Simulation summary

We ran r2SCAN meta-GGA on PtCoSi4 in R-3m, no. 166 (at 10 GPa) and found that its computed band gap is 0.00 eV.
We ran HSE06 hybrid DFT on a sheet of GeSb2STe3 (+0.8% uniaxial strain along a shortest lattice vector) and found that its computed band gap is 0.42 eV.
When Si0.5Ge0.5 (alloy, amorphous) is measured, the optical gap is 1.45 eV (film, hydrogenated a-Si,Ge:H, about 50 at.% Ge, glow discharge, Tauc plot). We ran HSE06 hybrid DFT on wurtzite SiGe and found that its computed band gap is 1.02 eV.
Experiment gives unstrained Nb2N (phase not stated) a band gap of 0 eV (a metal, no gap). When beta-Nb2N in P-31m, no. 162 (+2.4% biaxial strain in the (0001) plane) is calculated with DFT-LDA, the computed band gap is 0.00 eV.
When CrMoCN in P-6m2, no. 187 (at 8 GPa) is calculated with DFT (PBE), the computed band gap is 0.00 eV.
When a sheet of TiSn2Se6 (-3% uniaxial strain along a shortest lattice vector) is calculated with DFT (PBE), the computed band gap is 0.00 eV.
We ran HSE06@PBE on InGaAlSb3 in Imm2, no. 44 (+3% shear strain between [010] and [100]) and found that its computed band gap is 0.80 eV.
We ran PBE+D3 on Li3Mg in Fm-3m and found that its computed band gap is 0.00 eV.
We ran DFT-LDA on Co2GeSi in P21 (+1.5% shear strain between [010] and [001]) and found that its computed band gap is 0.00 eV.
We ran DFT (PBEsol) on Fe3Co3Ni2 in Pmmm, no. 47 (at 6 GPa) and found that its computed band gap is 0.00 eV.
Experimentally, unstrained BN (hexagonal, P63/mmc) has a band gap of 6.4 eV (approximate). When h-BN in P63/mmc, no. 194 (+0.8% uniaxial strain along [11-20]) is calculated with HSE06@PBE, the computed band gap is 4.75 eV.
We ran vdW-DF on CdNiTe2 in R-3m (on the lattice of MnNiTe2) and found that its computed band gap is 0.00 eV.